Calculated properties

Within transition-state theory on rev-vdW-DF2//r2SCAN+rVV10, the reaction [C5H5N]* + Ru(chd)(CO)3 → [C5H5N]Ru(chd)(CO)2* + CO (Ru(chd)(CO)3 = tricarbonyl(1,3-cyclohexadiene)ruthenium) at a full inhibitor layer of pyridine (bound by pyridine → pyridine*; 2.5 per nm²) on clean ruthenium (0001) surface (1.57 nm² cell, gas at 10 Pa) (remark: not checked against measurements; with estimated vibrations) is found to have a log10 of the net rate per site in s⁻¹, ignoring competing reactions (150 °C) of -17.1, a log10 of the net rate per site in s⁻¹, ignoring competing reactions (250 °C) of -14.6 and a log10 of the net rate per site in s⁻¹, ignoring competing reactions (350 °C) of -12.8. Within PBEsol, Mg_2 cluster on the clean Ti-terminated TiN(111) surface (lowest form found, unreacted with the surface) (remark: the same calculation in r2SCAN+rVV10 missed its lab check; the program warned about an electronic state; the slab's magnetism may be an artefact) is found to have a binding energy per atom against isolated adatoms (positive if bound) of 0.01 eV and an energy to detach one atom as an isolated adatom of 0.02 eV. Within r2SCAN (VASP), substitutional As on the Si site at the (111) intrinsic stacking fault in silicon (space group Fd3̄m) (charge 0, with its carrier, as in a heavily doped crystal) is found to have a relaxation volume (far from the fault) of 0.1 Å³. Ba1 Ge2 Li1 (space group Pnma) (r2SCAN structure, axes b < a < c) was studied in HSE06, where its product ρλ of resistivity and mean free path (constant mean free path, along a) equals 24.1 ×10⁻¹⁶ Ω m², its product ρλ of resistivity and mean free path (constant mean free path, along b) equals 30.3 ×10⁻¹⁶ Ω m², its product ρλ of resistivity and mean free path (constant mean free path, along c) equals 369 ×10⁻¹⁶ Ω m² and its product ρλ of resistivity and mean free path (constant mean free path, from the conductivity's mean over directions) equals 38.9 ×10⁻¹⁶ Ω m². an O_3≡Si• defect near the interface of SiO₂ on the polar faces of 4H-SiC (4.6 Å into the amorphous SiO2 from interface 1, the Si face, (0001), of 4H-SiC against SiO2, total charge 0, reaction: Si• + HF → Si-F + H) was studied in LC-ωPBE (remark: one path at one site in one model; the released atom ends up bonded, not free; an end point may not be fully relaxed; the reactants have a lower arrangement; not checked against measurements), where its energy of the initial state relative to the neutral dangling bond alone and HF in the gas equals -0.06 eV. RuO3 adsorbed on Al-terminated RuAl(100) precovered with 16.7 O per nm² (1.07 nm² cell) was studied in rev-vdW-DF2 (remark: the surface itself rearranges; the layer rearranges into a lower form than its reference; an adsorbed state may be short-lived; the layer has a lower arrangement that the search missed), where its net Bader charge on the adsorbate equals -2.14 e, its work function change on adsorption equals 0.57 eV and its highest harmonic wavenumber of the adsorbate equals 955 cm-1. The N(Al) defect in aluminum nitride (charge +1, spin 1/2, about Cs symmetry, nucleus: N with 1 N at 1.45 Å and 3 Al at 1.98 to 2.09 Å, 1.45 Å from the atom with the most spin, mean of 2 alike) was studied in PBEsol on HSE06 geometries, where its isotropic ¹⁴N hyperfine coupling a equals 0.98 MHz, its axial ¹⁴N hyperfine coupling b (A∥ = a + 2b) equals 4.15 MHz, its quadrupole coupling eQVzz/h of ¹⁴N equals 5.52 MHz and its net spin on the atom (in its Voronoi cell) equals 0.075 electrons. Within r2SCAN+rVV10, the band of the umbrella of CH3 bonded to Si (2 modes per cell) at the reacting site after the step N-H* + SiMe3Cl → N-SiMe2Cl* + CH4 on β-Si3N4(0001) with 6.0 NH2 and 6.0 NH per nm² (1.5 nm² cell) (remark: such values missed their lab check in r2SCAN+rVV10; the product may have lower forms) is found to have a harmonic wavenumber of the band's lowest mode of 1261 cm-1, a harmonic wavenumber of the band's highest mode of 1267 cm-1, a harmonic wavenumber (as seen by a field normal to the surface) of 1267 cm-1 and a harmonic wavenumber (as seen by a field parallel to the surface) of 1262 cm-1. Tc on Ga's site in β-Ga2O3 (space group C2/m) (in its lowest form at each charge) was studied in DD-r2SCAN (remark: not checked against measurements), where its transition level above valence band (+1/0) equals 4.31 eV, its pressure coefficient of the transition level's height above the valence band (+1/0) equals 7 meV/GPa and its pressure coefficient of the transition level's depth below the conduction band (+1/0) equals 38 meV/GPa. titanium aluminide (space group P4/mmm) (L10 structure, in tension along [001], other stresses relaxed) was studied in r²SCAN (remark: past the first instability in r2SCAN), where its true tensile stress (at 35% tensile strain) equals 30.9 GPa, its true tensile stress (at 37.5% tensile strain) equals 31.0 GPa, its true tensile stress (at 40% tensile strain) equals 30.8 GPa, its true tensile stress (at 42.5% tensile strain) equals 30.4 GPa and its true tensile stress (at 45% tensile strain) equals 29.8 GPa. Within LAK on r2SCAN geometries, InP (F-43m) at 6.25% Bi occupancy of the P site (1.2×10²¹ Bi atoms per cm³) (periodic array of neutral dopants, at the undoped r2SCAN+rVV10 lattice, no spin-orbit coupling) (remark: not checked against measurements) is found to have a number of free carriers per dopant in the host's bands of 0.00. Within r2SCAN ΔSCF on r2SCAN+rVV10 geometries, a C atom (in C4H12NSi; bonded to 3 H and C; one of 3 alike) of the adsorbed product of the step O-H* + SiH2(NHtBu)2 → O-SiH2(NHtBu)* + tBuNH2 on (101) face of alpha-cristobalite SiO₂ carrying 4.9 hydroxyls per square nanometre as single silanols (coverage 0.61 per nm²) (remark: its lab check passed, but had no case like this; the product may have lower forms) is found to have a core-level C 1s binding energy (from the vacuum level of the adsorbate-free surface, calibrated to one measured line) of 290.29 eV.